Ti$_{35}$N$_{36}$ (P3m1, No. 156)
functional: r²SCAN
bulk modulus: 294 GPa

Bi$_{4}$Se$_{3}$S$_{3}$ (Pmc2$_{1}$, No. 26)
functional: r2SCAN+rVV10
bulk modulus: 36 GPa

As2O5 (C2/c)
functional: r2SCAN+rVV10
bulk modulus: 58 GPa
observed: As2O5 (P212121): bulk modulus = 78.1 GPa

Nb$_{4}$O$_{5}$ (P4$_{2}$/nmc, No. 137)
functional: r²SCAN
bulk modulus: 247 GPa

HfCsAsS (P2$_{1}$/m, No. 11)
functional: r²SCAN
bulk modulus: 50 GPa

CrLaSi$_{2}$ (Cmcm, No. 63)
functional: r²SCAN
bulk modulus: 89 GPa

Al$_{2}$Cu$_{3}$Ba (Cmcm, No. 63)
functional: r²SCAN
bulk modulus: 70 GPa

PtNi$_{2}$Hf (Cmcm, No. 63)
functional: r²SCAN
bulk modulus: 215 GPa

Al$_{3}$Y$_{2}$LaO$_{9}$ (Pnma, No. 62)
functional: r²SCAN
bulk modulus: 201 GPa

TaBe$_{3}$N$_{3}$ (P6$_{3}$/mmc, No. 194)
functional: r²SCAN
bulk modulus: 259 GPa

AuNa$_{2}$As (Cmcm, No. 63)
functional: r²SCAN
bulk modulus: 34 GPa

fcc iridium
functional: r²SCAN
bulk modulus: 380 GPa
observed: bulk modulus = 370.37 GPa (cubic, 298 K)

Ti$_{8}$GeSi$_{7}$ (Pm, No. 6)
functional: r²SCAN
bulk modulus: 152 GPa

Nb$_{6}$AsSeS$_{6}$ (Pm, No. 6)
functional: r²SCAN
bulk modulus: 93 GPa

Ti4Re3Pd (P4/mmm)
functional: r²SCAN
bulk modulus: 224 GPa

Zr$_{7}$Sc$_{2}$N$_{10}$ (P6$_{3}$/mmc, No. 194)
functional: r²SCAN
bulk modulus: 218 GPa